DFT results

Sr₂CuO₃ (distrontium copper trioxide) [No. 71], under biaxial strain of +2% in the (010) plane; PET-OMAD-S (machine-learned potential); lowest Γ-point phonon frequency excluding acoustic modes (imaginary reported as negative): 111.9 cm^-1
La2GeMoO8 [I-4], +2.4% biaxial strain in the (001) plane; r2SCAN meta-GGA; lowest Γ-point phonon frequency excluding acoustic modes (imaginary reported as negative): 92.95 cm^-1; mean clamped-ion dielectric constant: 4.268; orientationally averaged refractive index in the long-wavelength limit: 2.066; double refraction (ne − no): -0.051
OsGaAl [No. 107]; DFT (PBEsol); lowest Γ-point phonon frequency excluding acoustic modes (imaginary reported as negative): 177.1 cm^-1; κl,avg (300 K): 17.39 W/mK; κL (⊥ c, 300 K): 18.21 W/mK; κL along the c axis at 300 K: 15.76 W/mK; average κL at 300 K (isotopically pure): 17.89 W/mK
SrB2PtO6 [R-3], +3% biaxial strain in the (11-20) plane; r2SCAN meta-GGA; lowest Γ-point phonon frequency excluding acoustic modes (imaginary reported as negative): 103.8 cm^-1; mean clamped-ion dielectric constant: 4.125; orientationally averaged refractive index in the long-wavelength limit: 2.031
Sc₂CF₂ [No. 166]; r²SCAN+D3(BJ); lowest Γ-point phonon frequency excluding acoustic modes (imaginary reported as negative): 175.7 cm^-1
GaAlS₃ [No. 9]; r2SCAN meta-GGA; lowest Γ-point phonon frequency excluding acoustic modes (imaginary reported as negative): 83.29 cm^-1; mean clamped-ion dielectric constant: 4.947; orientationally averaged refractive index in the long-wavelength limit: 2.224
In2Ga2AsP2Sb [P2], +1% biaxial strain in the (100) plane; MACE-MPA-0 (machine-learned potential); lowest Γ-point phonon frequency excluding acoustic modes (imaginary reported as negative): 55.52 cm^-1
ordered TaSi₀.₇₅Ge₀.₂₅ [No. 12]; PET-MAD-S 1.6 (machine-learned potential); lowest Γ-point phonon frequency excluding acoustic modes (imaginary reported as negative): -98.25 cm^-1
NiCuSb2 [P-3m1], -2% biaxial strain in the (11-20) plane; r2SCAN meta-GGA; lowest Γ-point phonon frequency excluding acoustic modes (imaginary reported as negative): 111.2 cm^-1
Ca4GaSb [P4/mmm]; DFT (PBEsol); lowest Γ-point phonon frequency excluding acoustic modes (imaginary reported as negative): 76.60 cm^-1
MgSbO₂F [No. 11]; r²SCAN+rVV10; lowest Γ-point phonon frequency excluding acoustic modes (imaginary reported as negative): 88.29 cm^-1
KBa₂O₆At [No. 148]; r2SCAN meta-GGA; lowest Γ-point phonon frequency excluding acoustic modes (imaginary reported as negative): 48.44 cm^-1; mean clamped-ion dielectric constant: 3.510; orientationally averaged refractive index in the long-wavelength limit: 1.873; double refraction (ne − no): -0.003
Al₄NP₂As [No. 160]; r2SCAN meta-GGA; lowest Γ-point phonon frequency excluding acoustic modes (imaginary reported as negative): 75.52 cm^-1
Ta2Mo4C3N3 [P3m1]; DFT (PBEsol); lowest Γ-point phonon frequency excluding acoustic modes (imaginary reported as negative): 62.08 cm^-1
Mg₂CdZnSe₄ [No. 156]; r2SCAN meta-GGA; lowest Γ-point phonon frequency excluding acoustic modes (imaginary reported as negative): 32.00 cm^-1; κl,avg (300 K): 6.628 W/mK; κL (⊥ c, 300 K): 7.617 W/mK; κL along the c axis at 300 K: 4.649 W/mK; average κL at 300 K (isotopically pure): 6.904 W/mK
SiC (carborundum) [No. 38]; GFN1-xTB (tight binding); lowest Γ-point phonon frequency excluding acoustic modes (imaginary reported as negative): 150.9 cm^-1